DFT results

| Formula | Space group | System | Functional | Remark | Result |
|---|---|---|---|---|---|
| trigonal HfWC (hafnium tungsten carbide) | P31m | - | DFT (r2SCAN) | - | formation energy -0.47 eV per atom |
| orthorhombic ordered Zn0.25Mg0.75S | Fmm2 | - | SG4 | - | electron effective mass 0.23 electron masses |
| tetragonal BaNi2P4 | - | - | HISS+SOC | - | computed band gap 0.00 eV |
| monoclinic NbWCN | Cm | neutral V_W center (site 2 of 2), 24-atom simulation cell, with respect to the elemental phases | DFT (PBEsol) | - | formation energy 4.41 eV |
| HfIrGe | P63mc | - | DFT (r2SCAN) | - | lattice constant a 4.249 Å; lattice constant c 6.588 Å; density 14.29 g/cm³; mean distance to the nearest neighbour 2.597 Å; shortest distance between two atoms 2.531 Å |
| (11-20)-oriented hexagonal TiPo surface | P63/mmc | 9.3 Å thick | hybrid DFT (HSE06) | - | density of states within about 0.4 eV of the Fermi level 0.670 states/eV per atom |
| tetragonal ordered AlAs0.25Sb0.75 | I-42m | - | hybrid DFT (HSE06) | - | computed widest gap near the Fermi level 1.664 eV; computed gap between filled and empty levels 1.664 eV |
| Ba3Sr | Cmcm | (001) surface, 3.4 Å film | r2SCAN+SOC | - | density of states within about 0.2 eV of the Fermi level 2.663 states/eV per atom |
| In3Ga4P6As | Cm | neutral In vacancy (site 3 of 3), 28-atom cell, from the pure elements | N12 | doubtful: it includes the strain energy of another functional's geometry | formation energy 4.38 eV |
| rhombohedral Y4Zn3Ga intermetallic | R-3m | Er_Y center (next to 1 Ga and 7 Zn), doped with 25% erbium | PBEsol+SOC | - | density of states within about 0.4 eV of the Fermi level 1.359 states/eV per atom; net spin moment of the cell 2.542 μB; largest spin moment on one atom 2.336 μB; largest orbital moment on one atom, in size 3.300 μB |
| rhombohedral HfSeH2 | R-3m | 2D sheet, 3L | rev-vdW-DF2 | - | electron affinity 4.81 eV |
| tetragonal FeNiZn2 intermetallic | P4/mmm | (110) facet, 3.7 Å thick | r2SCAN+rVV10 | - | work function 4.46 eV |
| rhombohedral LiIrF6 (lithium iridium fluoride) | R-3 | (10-10) facet, 4.5 Å thick | DFT (PBEsol) | - | density of states within about 0.2 eV of the Fermi level 0.776 states/eV per atom; spin polarisation near the Fermi level -99.99 %; largest spin moment on one atom 0.985 μB |
| orthorhombic BaMgAl2Si (barium magnesium aluminum silicide) | Imm2 | neutral V_Ba center, 25-atom simulation cell | AM05 | - | density of states within about 0.4 eV of the Fermi level 0.329 states/eV per atom |
| Nb10LiGa7 | Cm | far pair | DFT (r2SCAN) | - | density of states within about 0.4 eV of the Fermi level 0.499 states/eV per atom |
| trigonal Ta4NbV3C4 (tantalum niobium vanadium carbide) | P3m1 | neutral C_i center, 48-atom simulation cell, with respect to the elemental phases | DFT (r2SCAN) | - | formation energy -0.66 eV |
| orthorhombic IrNi6Ag5 intermetallic | Immm | - | DFT (PBEsol) | - | formation energy 0.27 eV per atom |
| MoAlB4 | Immm | S substituting for B, 1 in 16 | r2SCAN+SOC | doubtful: it includes the strain energy of another functional's geometry | substitution energy 3.75 eV |
| tetragonal Mg3HfZr12 intermetallic | P4/mmm | neutral V_Zr center (site 2 of 5), 32-atom simulation cell, with respect to the elemental phases | DFT (PBEsol) | - | formation energy 2.35 eV |
| La3Co2Ga3 | C2/m | (010) surface, 10.9 Å film | DFT (r2SCAN) | - | work function 3.34 eV |
| orthorhombic ordered Mg0.5Hg0.5Se | Pmn21 | - | WC | - | computed band gap 0.85 eV |
| tetragonal RuCo2Ni2Al5 intermetallic | P4mm | (110) facet, 6.2 Å thick | hybrid DFT (HSE06) | - | magnetic moment 0.23 μB per atom |
| monoclinic Cs4AuCuAs2 (cesium gold copper arsenide) | C2/m | neutral Cu_Au center, 32-atom simulation cell, with respect to the elemental phases | MACE-MPA-0 (machine-learned potential) | - | formation energy 0.77 eV |
| monoclinic CuAgZnSnS4 | P21 | - | DFT (PBEsol) | - | formation energy -0.40 eV per atom |
| triclinic La6BiSb3Te2 | P-1 | Y_La center (next to 1 Bi, 3 Sb and 2 Te), site fraction 1/18 | MACE-MPA-0 (machine-learned potential) | - | substitution energy 0.45 eV |
| RuAsSe | P21/c | Cl substituting for Se, 1 in 12 | PBEsol+DMFT | - | largest lasting moment of a d shell in the paramagnet 0.239 μB; largest instantaneous moment of a d shell 1.422 μB |
| NaAcTe2 (sodium actinium telluride) | - | (11-20)-oriented slab, film thickness ~9 Å, {110}-oriented with respect to the parent cubic axes | hybrid DFT (HSE06) | - | computed smallest direct gap 2.419 eV |
| tetragonal ordered Cs1.5Rb0.5PdH4 | P-4 | - | DFT (r2SCAN) | - | volume 23.7 Å³ per atom |
| cubic Rb2NaCrCl6 (rubidium sodium chromium chloride) | Fm-3m | vanadium substitutional on Cr, site fraction 1/4 | DFT (r2SCAN) | doubtful: it includes the strain energy of another functional's geometry | substitution energy -0.24 eV |
| (110)-oriented monoclinic indium orthoniobate surface | C2/m | 11.1 Å thick | hybrid DFT (HSE06) | - | computed band gap 4.95 eV |
| (110)-oriented tetragonal ordered Ba0.25Ca0.75Se surface | P4/mmm | 6.1 Å thick | rev-vdW-DF2 | - | ionization energy 4.50 eV |
| tetragonal Cs2InBr5 (cesium indium bromide) | P4/mmm | - | DFT (PBEsol) | - | shear modulus (Hill average) 5.07 GPa; Young's modulus (Hill average) 13.14 GPa; elastic constant C11 20.00 GPa; elastic constant C12 1.80 GPa; elastic constant C13 5.02 GPa; elastic constant C33 40.28 GPa |